DFT results

crystal & system & theory & remark & result \\
\hline
Mo(PhEt)2 adsorbed on Mo(321) precovered with 9.0 NH per nm² & 1.67 nm² cell, PhEt: ethylbenzene & rev-vdW-DF2 & the search may have missed a lower arrangement of the layer & net adsorbate charge (Bader partitioning of the electron density) -0.01 e; adsorption-induced work function change -0.16 eV; harmonic ν$_{max}$ of the adsorbate 3076 cm-1 \\
O-precovered Rh(111) (6.0 O per nm²) with adsorbed CCHCHCHCCHCHC & simulation cell of 1.01 nm² in the surface plane & rev-vdW-DF2 & the layer rearranges into a higher form than its reference, and a lower one may exist & net adsorbate charge (Bader partitioning of the electron density) -0.48 e \\
CH$_2$CH$_2$OH on the (111) surface of iridium precovered with 2.9 PF$_3$ species per nm² & simulation cell of 1.03 nm² in the surface plane & rev-vdW-DF2 & - & net adsorbate charge (Bader partitioning of the electron density) -0.03 e; adsorption-induced work function change -0.50 eV; harmonic ν$_{max}$ of the adsorbate 3491 cm-1 \\
CH$_3$C(CH$_3$)NCHCHN* on Al-terminated NiAl(100) & - & rev-vdW-DF2 & - & net adsorbate charge (Bader partitioning of the electron density) -2.89 e; adsorption-induced work function shift Δφ for a surface area of 1.0 nm² per adsorbate -0.33 eV; harmonic ν$_{max}$ of the adsorbate 3047 cm-1 \\